First-principles data

monoclinic HfO2(001) slab confined between the (001) faces of two TaN electrodes, Al on Ta's site (0.3 Å outside the electrode's outer plane; nearest its centre are Al at 0.0 Å, O at 1.8 Å and N at 1.8 Å) in a stack by PBEsol on r2SCAN geometries (remark: atoms' shifts narrowly missed their lab check; one small model of the interface; the stack has a lower, rebuilt form; includes a wider rearrangement of the stack) => initial-state Ta 4f XPS shift produced by the defect at a single atomic site 3.0 Å from its center -0.03 eV, initial-state O 1s XPS shift produced by the defect at a single atomic site 3.0 Å from its center 0.23 eV, initial-state N 1s XPS shift produced by the defect at a single atomic site 3.1 Å from its center -0.44 eV, initial-state Hf 4f XPS shift produced by the defect at a single atomic site 3.2 Å from its center 0.27 eV, initial-state N 1s XPS shift produced by the defect at a single atomic site 3.2 Å from its center 0.02 eV, initial-state N 1s XPS shift produced by the defect at a single atomic site 3.4 Å from its center -0.17 eV